Computed values

compound  symmetry  system  theory  remark  result  expt.
FeAsS4  No. 12  -  rVV10  not the ground state  wavenumber of the lowest-lying optical phonon at the Brillouin zone centre (negative if imaginary) 131.8 1/cm  -
L12 ZrRh3  No. 221  -  PET-OMAD-S (machine-learned potential)  without LO-TO splitting  highest optical phonon frequency at Γ 217 1/cm  -
Sr3Sc2O5Se  No. 123  -  N12  -  V/N 16.2 Å3/atom  -
Mg2HgZn3S6  No. 156  -  r2SCAN  -  E_form -1.07 eV atom⁻¹  -
LuAgOS  No. 67  in the unit cell of LuAuOS  SevenNet-0 (machine-learned potential)  -  wavenumber of the lowest-lying optical phonon at the Brillouin zone centre (negative if imaginary) -28.29 1/cm  -
Ca3Hf2ZrO9  No. 65  -  HSE06  -  calculated Eg 5.17 eV  -
ordered Ga0.2Al0.8As0.8Sb0.2  No. 119  -  PET-OMat-S (machine-learned potential)  -  bulk modulus 61 GPa  -
ordered Si0.5Sn0.5  No. 187  -1% biaxial strain parallel to (0001)  HSE06  -  calculated Eg 0.72 eV  -
Hf2TiMoN4  P2/m  -  PBEsol  -  V/N 10.5 Å3/atom  -
Cu2ZrTe3  No. 12  -  PBEsol  without LO-TO splitting  highest optical phonon frequency at Γ 239 1/cm  -
AgSbSn2  No. 123  -  PBEsol  -  bulk modulus 66 GPa  -
ordered In0.375Ga0.625Se0.625S0.375  No. 156  -  r2SCAN+D3(BJ)  without LO-TO splitting  highest optical phonon frequency at Γ 321 1/cm  -
K2MgBrClI2  Immm  -  TASK  -  direction-averaged hole mass mh (harmonic mean) 1.499 m0  -
Er2BiS2  No. 139  -  HSE06  -  density of states within about 0.2 eV of the Fermi energy 0.369 states/eV per atom; spin polarization around the Fermi energy -92.88 %; maximum site-projected spin moment 3.006 μ_B  -
Au2CdSnSe4  No. 121  -  HISS  -  V/N 27.2 Å3/atom  -
rhombohedral BaTiO3  -  -  PET-OMAD-S (machine-learned potential)  -  elastic constant C44 39.32 GPa; νH 0.302; polycrystalline P-wave velocity 5.511 km s⁻¹; polycrystalline shear wave velocity 2.933 km s⁻¹; Debye temperature derived from elastic moduli 417.3 K  BaTiO3 (P4mm): Poisson's ratio 0.325 (298 K), longitudinal speed of sound 5.5 km/s, transverse speed of sound 3.03 km/s (density 5.5 g/cm3)
ordered Rb3Au2Br0.5Cl0.5  No. 139  -  evGW@r2SCAN  -  calculated Eg 2.54 eV  -
Zr3Ru2NbN6  P3m1  -  HSEsol  -  calculated Eg 0.00 eV  -
Co2Si  Fm-3m  -  r2SCAN  -  E_form -0.04 eV atom⁻¹  Co2Si (Pnma): formation enthalpy -27.6 kcal/mol, or -0.399 eV/atom (298 K, listed as formation energy)
A15 Nb3Sn  No. 223  under uniaxial strain of -1% in the [111] direction  r2SCAN  -  density of states within about 0.2 eV of the Fermi energy 1.367 states/eV per atom; strain energy Es 0.601 meV/atom; σ_uniaxial (tensile > 0) -0.786 GPa  -
InHCl  No. 139  at 6 gigapascals  GLLB-SC  -  calculated direct band gap 3.746 eV  -
NbOClBr2  No. 5  under uniaxial strain of -1.6% in the [100] direction  HSE06+D3(BJ)  -  V/N 24.2 Å3/atom  -
In2AlGaN3P  Cm  -  PBEsol  -  V/N 15.2 Å3/atom  -
Ca4CoCuAg2N2  No. 139  -  optB88-vdW+SOC  -  magnetic moment per atom 0.13 μB per atom  -